Computed values

With r2SCAN+rVV10 with HSE06 band edges, we obtain for V(Se) in In2SeS2 in P-3m1 (remark: further charges may be stable; By its imaginary polar vibration the perfect crystal would distort at 0 K, and these numbers are for the undistorted form) an E(+2/+1) - E_VBM of 1.05 eV, an E_CBM - E(+2/+1) of 0.00 eV, an E(+1/0) - E_VBM of 1.05 eV and an E_CBM - E(+1/0) of 0.00 eV. Calculations on N(O) in baghdadite (Ca3ZrSi2O9) (Wyckoff position 4e at (0.38, 0.61, 0.73)) with r2SCAN with HSE06 band edges yield an E(+1/0) - E_VBM of 1.14 eV, an E_CBM - E(+1/0) of 5.19 eV, an E(0/−1) - E_VBM of 2.21 eV and an E_CBM - E(0/−1) of 4.13 eV. With RPA+ on r2SCAN's orbitals, we obtain for N(i) diffusion in 3C-SiC (q = 0, unpaired electrons: 1) (remark: r2SCAN's gap at that k-point is only 0.27 eV in one structure, and the RPA is unsure at small gaps; r2SCAN's own value at that k-point differs by 0.58 eV from that with the cell's usual sampling, so the defect's levels disperse or its state differs; The program warned of lost_moment; this method missed its lab check) a 3D migration barrier of 2.03 eV. With r²SCAN, we obtain for neutral V(Sc) in Sc5Ge3 in P63/mcm (4d position, fractional coordinates 1/3, 2/3, 0, scandium-rich environment) an energy of formation with atoms fixed at their unrelaxed positions of 2.68 eV and a Δμ_tot of 0.0 μ_B. With r2SCAN+rVV10, we obtain for a dilute Ba solute in mitrofanovite Pt3Te4 in R-3m (remark: it replaces Te; with a chemical potential of -0.65 eV for the replaced atom) an impurity solution energy relative to its pure element of -2.12 eV. Calculations on Ba6Y2Ti4O17 (10-10) in P63/mmc (Ba2O4 (out of Ba4Ti4O6) termination above 2 O, Ba2Ti4O2 (out of Ba4Ti4O6) and 8 O) with r²SCAN yield an out-of-plane displacement of outer barium atoms (positive away from the slab centre) of -0.20 Å. With HSE, we obtain for Cd(Cu) in CuC2N3 in Cmcm an E(+1/0) - E_VBM of 2.36 eV, an E_CBM - E(+1/0) of 1.04 eV, an E(0/−1) - E_VBM of 3.12 eV and an E_CBM - E(0/−1) of 0.28 eV. With r²SCAN, we obtain for the (112) surface of Ta2AuAl in I4/mmm (ending in Ta2AuAl over Ta2AuAl) an isotropic part of the surface stress tensor (positive for tension) of 3.5 N/m. With r2SCAN with HSE06 band edges, we obtain for Zn(i) in MgZnO2 in P3m1 (at the allowed chemical potentials that minimize its formation energy) (remark: further charges may be stable) a formation energy E_f of the defect with charge +2 for a Fermi level at the top of the valence band of -1.77 eV and a formation energy E_f of the defect with charge +1 for a Fermi level at the top of the valence band of 1.46 eV. Calculations on SmCoO3 (121) in Pnma (4 O termination above O, from the bulk band edges) with HSE (remark: 4f levels left out) yield an E_vac − E_CBM of 4.5 eV. Calculations on Zr3Sn2Se8 in C2/m with r2SCAN+rVV10 with HSE06 band edges yield a p-type pinning energy E_pin(p) − E_VBM of 0.32 eV and an n-type Fermi-level limit below the conduction band edge of 0.02 eV. Calculations on AgAlSeS (110) in I212121 (Se termination above AgAl, from the bulk band edges) with HSE yield an ionisation energy of 6.6 eV. With r2SCAN with HSE06 band edges, we obtain for O vacancy in SrIn2O4 in Pnma (site 4c at 0.48 0.25 0.28) (remark: further charges may be stable) an E(+2/+1) - E_VBM of 2.54 eV, an E_CBM - E(+2/+1) of 0.92 eV, an E(+1/0) - E_VBM of 2.75 eV and an E_CBM - E(+1/0) of 0.71 eV. Calculations on Ge3TeSe2 in P3m1 with r2SCAN+rVV10 with HSE06 band edges yield a p-type pinning energy E_pin(p) − E_VBM of -0.48 eV and an n-type Fermi-level limit below the conduction band edge of 0.56 eV. Calculations on Mg(Na) in Suzuki-type Na6CdCl8 with r2SCAN with HSE06 band edges (remark: further charges may be stable) yield a luminescence band width at room temperature for capture of a hole by the defect with charge 0 of 0.71 eV. With HSE, we obtain for H(i) diffusion in α-quartz GeO2 (q = +1) a 3D migration barrier of 0.31 eV. Calculations on neutral V(O) in HfTiO4 in P1 (Wyckoff 1a, (x, y, z) = (0.26, 0.57, 0.16), O-rich chemical potentials) with r²SCAN yield an energy of formation with atoms fixed at their unrelaxed positions of 6.24 eV. Calculations on Ba2PtGa in R3m with r2SCAN+rVV10 yield a monolayer thickness between outermost atomic centers of 4.04 Å, a strain ε of the layer when freed from the bulk of 1.5 %, a layer-to-layer distance in the crystal of 8.58 Å and a shortest interlayer contact of 5.05 Å. With r2SCAN+U, we obtain for Ba2CrO4 (001) in Pnma (Ba termination above 2 O, from the bulk band edges) an ionisation energy of 2.3 eV. With r2SCAN with HSE06 band edges, we obtain for Cr on Cu's site in Cu2HgSiTeS3 in Cm a N_unpaired (q = +1) of 4, a N_unpaired (q = 0) of 5 and a N_unpaired (q = -1) of 4. With r2SCAN+rVV10, we obtain for hole self-trapping in HgCd2Se3 in Cc (remark: no self-trapped carrier was found) an EST of 0.00 eV. Calculations on BaSr2GaO4F (112) in I4/mcm (half a layer of Ba2Sr2O2 termination above 2 O) with r²SCAN yield an isotropic part of the surface stress tensor (positive for tension) of 0.1 N/m. With r2SCAN with HSE06 band edges, we obtain for V(In) in Cu3In2GaSe6 in C2 (at (0, 0.5, 0), Wyckoff 2a) (remark: further charges may be stable) a N_unpaired (q = +1) of 0.00, a N_unpaired (q = -2) of 1 and a N_unpaired (q = -3) of 0.00. With r2SCAN with HSE06 band edges, we obtain for F(O) in cubic double perovskite Sr2AlNbO6 (at the allowed chemical potentials that minimize its formation energy) (remark: further charges may be stable) a formation energy E_f of the defect with charge +1 for a Fermi level at the top of the valence band of -2.68 eV and a formation energy E_f of the defect with charge 0 for a Fermi level at the top of the valence band of 1.03 eV. Calculations on Cl(O) in AgIn(SO4)2 in C2/m (4i, frac. coords. 0.27 0 0.11, growth conditions minimizing the defect's E_form) with r2SCAN with HSE06 band edges yield a formation energy with the Fermi level at midgap of 2.28 eV. Calculations on NaNbS2 (10-10) in P63/mmc (half a layer of NaNb termination above S) with r²SCAN yield an isotropic part of the surface stress tensor (positive for tension) of 0.5 N/m. Calculations on the Mg(Zn)-F(i) complex in InGaZnO4 in P2/m (modeled as an ordered alloy) with PBE0 (remark: Mg_Zn–F_i can rearrange into a lower defect; F_i can rearrange into a lower defect) yield a pair binding energy (isolated defects minus complex) for Mg(Zn)× + F(i)•• -> (Mg(Zn)–F(i))•• of 0.29 eV, a pair binding energy (isolated defects minus complex) for Mg(Zn)× + F(i)× -> (Mg(Zn)–F(i))× of 0.31 eV and a pair binding energy (isolated defects minus complex) for Mg(Zn)× + F(i)′ -> (Mg(Zn)–F(i))′ of 0.32 eV. With r2SCAN+rVV10 with HSE06 band edges, we obtain for Mg(Pr) in Cs3Pr2PmS6 in C2/m (at the allowed chemical potentials that minimize its formation energy) (remark: further charges may be stable) a formation energy E_f of the defect with charge +3 for a Fermi level at the top of the valence band of -0.24 eV, a formation energy E_f of the defect with charge +2 for a Fermi level at the top of the valence band of 0.51 eV, a formation energy E_f of the defect with charge +1 for a Fermi level at the top of the valence band of 0.86 eV and a formation energy E_f of the defect with charge -1 for a Fermi level at the top of the valence band of 2.54 eV. Calculations on C(O) in MgTe2O5 in Pbcn (4c lattice site at (0, 0.44, 0.25) in reduced coordinates) with HSE (remark: further charges may be stable) yield an E(+4/+2) - E_VBM of 0.45 eV, an E_CBM - E(+4/+2) of 2.91 eV, an E(+2/−2) - E_VBM of 1.30 eV and an E_CBM - E(+2/−2) of 2.07 eV. Calculations on Zn(Au) in ZnAu2F8 in P21/c with r2SCAN with HSE06 band edges (remark: further charges may be stable) yield a N_unpaired (q = 0) of 1 and a N_unpaired (q = -1) of 0.00. Calculations on CrSiSe3 in R-3 with r2SCAN+rVV10 yield a monolayer thickness between outermost atomic centers of 3.29 Å, a strain ε of the layer when freed from the bulk of -0.2 %, a layer-to-layer distance in the crystal of 6.58 Å and a shortest interlayer contact of 3.87 Å. With r²SCAN, we obtain for Ba2Cu2O3 (001) in C2/m (O termination above Ba) (remark: The ionisation energy lies outside the usual range, so it may be wrong) a surface energy σ of 0.6 J/m².